{"formula": "Sn3Hf5B (11-20) surface", "sg": "P6_3/mcm", "xc": "r2SCAN", "work function [eV]": 4.41}
{"formula": "Mo2MgO5", "sg": "Cmcm", "xc": "r²SCAN+U, with HSE06's ε∞", "highest vibration at Γ, with the longitudinal shift [cm⁻¹]": 837, "static birefringence": 0.534}
{"formula": "MgZrO3", "sg": "R3c", "xc": "derived from first-order quasi-harmonic phonons in HSE06 (with r²SCAN's k-mesh correction)", "mismatch between 17 × 10⁻⁶/K and the mean linear thermal expansion at 300 K by HSE06 [10⁻⁶/K]": 9.00}
{"formula": "NbLaNaKO5", "sg": "P4/nmm", "xc": "HSE06", "net magnetic moment [μB/atom]": 0.00}
{"formula": "AlS", "sg": "R3m", "xc": "r²SCAN+D4", "bulk modulus [GPa]": 33}
{"formula": "V2Nb2C3 (31-1) surface", "sg": "C2/m", "xc": "r2SCAN", "surface energy [J/m2]": 2.02}
{"formula": "InSiS3", "sg": "P-31m", "case": "temperature: 300, grain: 100", "xc": "HSE06+D3", "lattice thermal conductivity in its best direction at 300 K by the Boltzmann equation in HSE06 [W/(m K)]": 6.86, "mean lattice thermal conductivity with one isotope of each element at 300 K by the Boltzmann equation in HSE06 [W/(m K)]": 5.52, "share of the heat-carrying phonons' scattering that is by four-phonon collisions at 300 K by the Boltzmann equation in HSE06 [%]": 6.3, "free path beyond which half of the heat is carried at 300 K by the Boltzmann equation in HSE06 [nm]": 95.3, "lattice thermal conductivity along a at 300 K by the Boltzmann equation in HSE06 [W/(m K)]": 6.86, "lattice thermal conductivity along b at 300 K by the Boltzmann equation in HSE06 [W/(m K)]": 6.86}
{"formula": "Pt4ZrMg", "sg": "F-43m", "xc": "r2SCAN", "net magnetic moment [μB/atom]": 0.00}
{"formula": "GaPd2Te", "sg": "Pmmn", "xc": "r2SCAN", "density [g/cm³]": 8.96, "energy above competing phases [meV/atom]": 99, "cohesive energy [eV/atom]": 3.76, "states at Fermi level [per eV per atom]": 0.41}
{"formula": "HfSc2O5", "sg": "Cmcm", "case": "gap: G0W0, wavelength: 355, thickness: 500", "xc": "r²SCAN with independent particles and G0W0's gap, where absorption reaches 1 per μm", "remark": "by direct transitions alone, 0.07 eV above the indirect gap", "photon energy at which absorption reaches 1 per μm [eV]": 7.45}
{"formula": "GaCd2CuTe4", "sg": "I-42m", "xc": "r2SCAN", "lattice thermal conductivity along a at 300 K by the Boltzmann equation in r2SCAN [W/(m K)]": 4.51, "lattice thermal conductivity along b at 300 K by the Boltzmann equation in r2SCAN [W/(m K)]": 4.51, "lattice thermal conductivity along c at 300 K by the Boltzmann equation in r2SCAN [W/(m K)]": 4.11, "free path beyond which half of the heat is carried at 300 K by the Boltzmann equation in r2SCAN [nm]": 100.2, "mean lattice thermal conductivity with one isotope of each element at 300 K by the Boltzmann equation in r2SCAN [W/(m K)]": 4.43, "share of the heat-carrying phonons' scattering that is by four-phonon collisions at 300 K by the Boltzmann equation in r2SCAN [%]": 17.0}
{"formula": "MoLa3O6", "sg": "R-3", "xc": "Meep, on r²SCAN+U with the gap of HSE06", "wire-grid extinction ratio at 248 nm [dB]": 5.6, "wire-grid transmittance at 248 nm [%]": 82}
{"formula": "fcc Zr", "xc": "r2SCAN", "density [g/cm³]": 6.49, "energy above competing phases [meV/atom]": 70, "cohesive energy [eV/atom]": 5.61, "states at Fermi level [per eV per atom]": 1.43, "experimental value": "Zr (P63/mmc): cohesive energy = 6.31 eV per atom (sublimation energy); Zr (α, hcp, P63/mmc): density = 6.52 g/cm³ (293 K)"}
{"formula": "Lu2S3", "sg": "R-3c", "xc": "PBE0", "net magnetic moment [μB/atom]": 0.00}
{"formula": "ZnHg2Se3", "sg": "Cc", "xc": "r2SCAN", "free path beyond which half of the heat is carried at 300 K by the Boltzmann equation in r2SCAN [nm]": 20.9, "share of the heat-carrying phonons' scattering that is by four-phonon collisions at 300 K by the Boltzmann equation in r2SCAN [%]": 32.6}
{"formula": "WCdN2", "sg": "P6_3/mmc", "xc": "r2SCAN", "formation energy [eV/atom]": -0.21}
{"formula": "SnCa3Te4", "sg": "R-3m", "xc": "r2SCAN", "net magnetic moment [μB/atom]": 0.00}
{"formula": "ZrCuRbTe3", "sg": "P2_1/m", "xc": "HSE06", "calculated band gap [eV]": 0.58}
{"formula": "spinel CdLu2Se4", "xc": "r²SCAN's bands fitted to HSE06's (with spin-orbit coupling)", "band gap of the bands used, in HSE06 with spin-orbit coupling [eV]": 1.34}
{"formula": "YWN2", "sg": "Pnma", "xc": "Boltzmann equation in r²SCAN+rVV10", "remark": "without scattering by electrons; metallic, and in good metals electrons carry most of the heat; the lattice part leaves out scattering by electrons, so may be too high", "ratio of the best direction's lattice thermal conductivity to the worst's at 300 K by the Boltzmann equation in r2SCAN": 2.01, "lattice thermal conductivity in its worst direction at 300 K by the Boltzmann equation in r2SCAN [W/(m K)]": 18.70, "mean lattice thermal conductivity at 300 K by the Boltzmann equation in r2SCAN [W/(m K)]": 25.27, "mean lattice thermal conductivity in r2SCAN with dispersion forces at 300 K in grains of 20 nm [W/(m K)]": 7.34}
{"formula": "Ca4Hf4O11", "sg": "Pm", "xc": "r2SCAN", "net magnetic moment [μB/atom]": 0.00}
{"formula": "InCdPS", "sg": "R3m", "xc": "HSE06", "formation energy [eV/atom]": -0.54}
{"formula": "Al5Hf4 (001) surface", "sg": "I4/mmm", "xc": "r2SCAN", "surface energy [J/m2]": 1.95}
{"formula": "Ni2NaGe", "sg": "P6_3/mmc", "xc": "Meep, on r²SCAN", "wire-grid extinction ratio at 193 nm [dB]": 18.5, "wire-grid transmittance at 193 nm [%]": 27}